When RbMo2Br4Cl3 (space group #5) is calculated with r2SCAN+rVV10, the crystallographic density Dx is 4.27 g/cm^3, the signed distance to the hull of all other phases (positive above) is 29 meV/atom and the crystal binding energy relative to isolated atoms is 3.49 eV/atom.
When RhTi2Te4 (space group P-3m1) is calculated with r2SCAN+D4, the crystallographic density Dx is 7.03 g/cm^3, the signed distance to the hull of all other phases (positive above) is 97 meV/atom and the density of states at the Fermi level is 0.68 per eV per atom.
When CaBiO2Br (space group Cmcm) is calculated with optB86b-vdW, the crystallographic density Dx is 6.12 g/cm^3.
We ran r2SCAN on β-GaO(OH) and found that its crystallographic density Dx is 5.41 g/cm^3, its signed distance to the hull of all other phases (positive above) is 14 meV/atom and its crystal binding energy relative to isolated atoms is 4.42 eV/atom. In the lab, GaO(OH) (orthorhombic, Pnma) shows a density of 5.2 g/cm³.
We ran r2SCAN+rVV10 on TlCdI3 (space group #62) and found that its crystallographic density Dx is 6.44 g/cm^3, its signed distance to the hull of all other phases (positive above) is 2 meV/atom and its crystal binding energy relative to isolated atoms is 2.33 eV/atom.
We ran r2SCAN on SrFeO2F (space group #74) and found that its crystallographic density Dx is 5.25 g/cm^3, its signed distance to the hull of all other phases (positive above) is 123 meV/atom and its crystal binding energy relative to isolated atoms is 5.25 eV/atom.
We ran r2SCAN on BeV2O4 (space group Pnma) and found that its crystallographic density Dx is 4.45 g/cm^3, its signed distance to the hull of all other phases (positive above) is 21 meV/atom and its crystal binding energy relative to isolated atoms is 6.22 eV/atom.
We ran PBE on LiTcO4 (space group #186) and found that its crystallographic density Dx is 1.83 g/cm^3, its signed distance to the hull of all other phases (positive above) is -192 meV/atom and its crystal binding energy relative to isolated atoms is 5.24 eV/atom.
We ran r2SCAN on Rh2VSn (space group #139) and found that its crystallographic density Dx is 10.23 g/cm^3, its signed distance to the hull of all other phases (positive above) is -24 meV/atom, its crystal binding energy relative to isolated atoms is 5.19 eV/atom and its density of states at the Fermi level is 0.37 per eV per atom.
We ran PBE on TaCoB (space group Pnma) and found that its crystallographic density Dx is 12.68 g/cm^3, its signed distance to the hull of all other phases (positive above) is 6 meV/atom, its crystal binding energy relative to isolated atoms is 7.09 eV/atom and its density of states at the Fermi level is 0.79 per eV per atom.
When Ca4BiBr5 (space group #12) is calculated with r2SCAN+rVV10, the crystallographic density Dx is 3.86 g/cm^3 and the crystal binding energy relative to isolated atoms is 3.86 eV/atom.
We ran r2SCAN on Ni2VSn (space group #139) and found that its crystallographic density Dx is 8.75 g/cm^3, its signed distance to the hull of all other phases (positive above) is 79 meV/atom, its crystal binding energy relative to isolated atoms is 4.44 eV/atom and its density of states at the Fermi level is 0.61 per eV per atom.